DFT results

the aqueous cleavage of the Si-N bond of Si(NH2)F2-N(SiH3)2 (a cluster model of silicon nitride) by H2F3⁻, 3 further explicit waters, etchant at 1 mol/L, associative path by ωB97M-V/C-PCM//B3LYP-D4 (remark: this method missed its lab check; in ωB97M-V/SMD it lies below a neighboring minimum, so is no barrier from that side) → Gibbs free energy change from the isolated reactants to the second transition state (involving 2 H transfers) at 25 °C 5.3 kJ/mol
monoclinic HfO2, Ba_Hf–Li_i center, charge 0, spin 1/2, about C1 symmetry, nucleus: Ba with 8 O at 2.37 to 3.21 Å, part of the defect, 4.41 Å from the atom with the most spin by DD-PBE0 on HSE06 geometries (remark: this charge is never the stable one; the isotropic part lacks core polarization) → isotropic ¹³⁷Ba hyperfine coupling a 48.0 MHz, anisotropic ¹³⁷Ba hyperfine parameter b (A∥ = a + 2b) 17.2 MHz